Q: What does binary-encounter-Bethe (BEB) theory on Hartree-Fock orbitals with an ωB97M-V threshold give for gaseous FeBr2(CO)4 (name: dibromotetracarbonyliron) (remark: not checked against measurements)?
A: The electron-impact TICS at 10 eV is 0.0858 Å², the electron-impact TICS at 12 eV is 1.09 Å², the electron-impact TICS at 15 eV is 3.57 Å², the electron-impact TICS at 20 eV is 7.06 Å² and the electron-impact TICS at 30 eV is 13.2 Å².

Task: estimate the r²SCAN result for a Ga atom (bonded to 4 O at 1.80 to 1.85 Å) in amorphous mixed oxide of indium, gallium and zinc in the atomic proportions 2:3:1 (undefected host, quenched structure no. 4) (remark: such values missed their lab check; a learned potential made the glass).
Answer: quadrupole interaction constant C_Q of the ⁷¹Ga nucleus -9.9 MHz and ηQ 0.16

Q: What does DD-PBE0 on HSE06 geometries give for a defect pair of a substitutional Al impurity at the Hf site and a substitutional Sc impurity at the Hf site in polar orthorhombic HfO2 (Pca21, No. 29) (charge -1, spin 1/2, about C1 symmetry, nucleus: Hf with 7 O at 2.05 to 2.25 Å, 3.61 Å from the atom with the most spin) (remark: this charge is never the stable one; the electron may be partly the host's own)?
A: The spin density integrated over the atom's Voronoi cell is -0.001 electrons.

Task: estimate the binary-encounter-Bethe (BEB) theory on G0W0 levels//ωB97X-D3(BJ) result for gaseous SbH2(NiPr2) (name: (diisopropylamido)dihydridoantimony) (remark: not checked against measurements).
Answer: electron energy at the peak of the ionisation cross section 68 eV

Task: estimate the r²SCAN result for interstitial H in amorphous In-Sn-Zn oxide (In:Sn:Zn = 4:1:1) (mean over sites) (remark: a learned potential made the glass; not checked against measurements; the RPA puts such levels lower in energy; some of its traps are shallow in r2SCAN, and may ionise in a larger cell).
Answer: (-/+) thermodynamic transition level below the conduction band edge -1.20 eV and position of the +1/-1 charge-state transition below the conduction band bottom, once each charge state has taken any downhill hop -1.22 eV

Task: estimate the DD-PBE0 on HSE06 geometries result for a defect pair of a substitutional Ge impurity at the Al site and a substitutional La impurity at the Al site in alpha-Al2O3 (R-3c, No. 167) (charge 0, spin 1/2, about C1 symmetry, nucleus: Ge with 6 O at 1.94 to 2.15 Å, part of the defect and with the most spin) (remark: this charge is never the stable one; the isotropic part lacks core polarization).
Answer: isotropic ⁷³Ge hyperfine constant -1539 MHz and ⁷³Ge axial hyperfine parameter b (defined by A∥ = a + 2b) -3.60 MHz

Task: estimate the r2SCAN+rVV10 result for (Mg, W)-codoped t-ZrO2 (P42/nmc) with dopants on 6.25% and 6.25% of cation sites, respectively (cell and ions relaxed to zero stress, single Zr28Mg2W2O64 SQS cell) (remark: not checked against measurements; the tetragonal cell is distorted, and is tetragonal only on average).
Answer: bulk modulus K (VRH) 166 GPa and isotropic aggregate shear modulus, (GV + GR)/2 45 GPa

Task: estimate the PBEsol on r2SCAN+rVV10 geometries result for a freestanding (111)-oriented Hf0.5Zr0.5O2 thin film 6 cation layers thick, cut from the ferroelectric orthorhombic Pca2_1 phase (polar axis c, Hf and Zr in alternate planes, with 1 × (OH⁻ added on the positive face and H⁺ added on the negative face), doped with 2 La for Hf and 1 O vacancy per 45 Å² cell, dopants in the middle layers) (remark: not checked against measurements; the doped film is only metastable).
Answer: La dissolution energy from hexagonal-phase La2O3, with monoclinic HfO2 as by-product 0.218 eV per La

Q: What does r2SCAN on r2SCAN+rVV10 geometries give for a freestanding (011)-oriented Hf0.5Zr0.5O2 thin film 12 cation layers thick, cut from the ferroelectric orthorhombic Pca2_1 phase (3 H2O adsorbed per side and 1 H⁺ moved to the negative side from the positive side for every 37 Å², alternately stacked Hf and Zr planes, polar direction parallel to c) (remark: not checked against measurements; some molecules are loosely bound and turn easily; sensitive to the arrangement of H)?
A: The vacuum level of the positively polarized surface relative to the negatively polarized surface is -0.50 eV.

Q: What does r2SCAN ΔSCF on r2SCAN+rVV10 geometries give for a Si atom (in I2Si; bonded to 2 I, and to 2 O of the surface) of the adsorbed product of the step O-H* + O-SiI3* → (O)2SiI2* + HI (earlier: SiI4 binds at O-H and loses I as HI) on amorphous SiO2 with 4.1 OH per nm² (coverage 0.69 per nm²) (remark: not checked against measurements; one small patch, and a learned potential made the glass; the surface is metastable, as it has a lower form; the product may have lower forms)?
A: The Si 2p3/2 CLS relative to Si coordinated to 4 I in an isolated SiI4 molecule is 0.07 eV, the initial-state term of ΔEB(Si 2p3/2) relative to Si attached to 4 I in SiI4 gas is -0.03 eV and the final-state effect on the Si 2p3/2 core-electron binding energy shift from Si bonded to 4 I in gaseous SiI4 is 0.10 eV.

Q: What does LAK ΔSCF on r2SCAN geometries give for a Zn atom (neighbours O at 1.84, 1.91 and 1.92 Å; nearest metal Zn at 2.98 Å; 2.73 Å from the defect) at interstitial H (charge +1; as a hydroxyl; nearest metals Zn at 2.4 Å, In at 2.5 Å, Zn at 2.5 Å, In at 2.6 Å and Zn at 2.7 Å) in amorphous In-Ga-Zn oxide (In:Ga:Zn = 1:1:4) (remark: not checked against measurements; a learned potential made the glass; includes a lasting rearrangement of the glass; without the cell's charged background, about 0.2 eV higher per unit of positive charge)?
A: The Zn 2p core-level shift (CLS) from the mean Zn binding energy in the pristine film is 0.37 eV.

Q: What does r²SCAN give for an O atom (bonded to 1 In, 1 Ga and 2 Zn; to 1 Ga and 2 Zn without the defect; 1.99 Å from the defect) at an O vacancy (charge +2; the missing O was bonded to 2 In and 2 Zn; nearest metals Zn at 1.8 Å, In at 2.3 Å, In at 2.3 Å, Zn at 2.8 Å and Ga at 3.3 Å) in amorphous mixed oxide of indium, gallium and zinc in the atomic proportions 1:1:2 (remark: not checked against measurements; a learned potential made the glass; without the cell's charged background, about 0.2 eV higher per unit of positive charge; with the core hole its sign may differ)?
A: The initial-state ΔBE(O 1s) vs. the O mean in the defect-free film is 0.06 eV and the O 1s BE shift (initial state only, same atom, defective minus pristine) is 0.64 eV.

Q: What does r2SCAN+rVV10 give for the etch step (*Si)2(*SiH)SiH + F2(g) → (*Si)2SiHF + *SiHF (F2 breaking the Si-Si dimer bond; biaxially strained by +2%) on Si(100)-(2×1), with one H on each dimer atom (1.23 nm² cell) (remark: its k-points omit Γ, so the gap may be too wide)?
A: The HOMO level of the slab before the etch step (E_vac = 0) is -5.44 eV, the lowest unoccupied level of the slab relative to the vacuum level before reaction is -3.79 eV, the highest occupied energy level of the slab relative to vacuum after the reaction step and removal of any gaseous product is -5.73 eV and the lowest unoccupied eigenvalue of the reacted slab, referenced to the vacuum level, with no gas-phase products present is -4.07 eV.

Task: estimate the harmonic transition-state theory on rev-vdW-DF2 result for the reaction Al(N(CH3)2)3* + ZrI4* → Al(N(CH3)2)3I* + ZrI3* on Al-terminated D023-ZrAl3(110) (remark: this method missed its lab check on barriers; a lower path, on which other bonds change too, may exist).
Answer: log₁₀(k1/s⁻¹), forward step, per site with θ = 1 for each adsorbed reactant, T = 200 °C -3.7, log₁₀(k1/s⁻¹), forward step, per site with θ = 1 for each adsorbed reactant, T = 300 °C -0.8, log₁₀(k1/s⁻¹), forward step, per site with θ = 1 for each adsorbed reactant, T = 400 °C 1.2 and log10 of the reverse rate constant in s⁻¹ at 300 °C, per site at unit coverages 5.6

Task: estimate the PBE0-D3(BJ)//ωB97X-D3(BJ) result for the gas-phase dissociation SbH(NEtMe)2 → Sb(NEtMe)2 + H (remark: not checked against measurements).
Answer: BDE at 0 K 2.59 eV

Task: estimate the ωB97X-D3(BJ) result for gaseous Te(NH2)(NEt2)⁺ (doublet, cation of: amido(diethylamido)tellurium) (remark: the ion is at best metastable).
Answer: zero point energy (ZPE) 4.513 eV